## Sr(OH)$_{2}$·2H$_{2}$O [Cm, No. 8]
r2SCAN+rVV10 results
ρ$_{calc}$: 2.66 g cm⁻³
energy relative to competing phases: 40 meV/atom
energy of cohesion: 3.96 eV atom⁻¹

## Li$_{7}$Lu$_{3}$Cu$_{2}$As$_{6}$ [P31m, No. 157], gap: HSE06, wavelength: 1064, thickness: 500
r2SCAN with independent particles and HSE06's gap, at 1064 nm results
refractive index at 1064 nm: 3.76
Δn(1064 nm): 0.108